copper (Fm-3m), cleavage through a sheet of Bi on Cu sites in the (111) plane, Bi coverage 6.03 atoms nm⁻² or 1 per 3 primitive 1×1 cells, no net cell charge, cleavage through a 2.06 Å interlayer gap
functional: r²SCAN+rVV10 on r²SCAN geometries
remark: the same calculation in r2SCAN missed its lab check; the guests by themselves already part the crystal
segregation energy per Bi atom from the bulk to the relaxed fracture surface (negative for an embrittler): -2.37 eV
relative change in relaxed cleavage energy compared with the pristine crystal: -61.5 %

aluminum nitride (P6_3mc), cleavage through a sheet of Bi on N sites in the (10-10) plane, wurtzite, 1.62 Bi atoms/nm² (1 per 4 primitive surface cells), charge-neutral supercell, cleaved across an interlayer spacing of 1.79 Å, both faces terminated by Al and N
functional: HSE06 on r²SCAN geometries
remark: not checked against measurements; may depend on the slab's thickness
segregation energy per Bi atom from the bulk to the relaxed fracture surface (negative for an embrittler): -7.73 eV
relative change in relaxed cleavage energy compared with the pristine crystal: -42.9 %
energy per unit cross-sectional area to cleave into two relaxed surfaces: 2.67 J/m^2